Computed values

With LDA, we obtain for I substituting for Se (site 3 of 4) in Hf3ZrSe8 in P-3m1 (1 in 24) a computed gap between filled and empty levels of 0.000 eV.